Simulation summary

- InGa3O6 [Cm], -1% biaxial strain in the (010) plane: GFN1-xTB (tight binding) E_strained − E_unstrained 1.714 meV per atom, direction-averaged in-plane stress σip (positive for tension) -2.345 GPa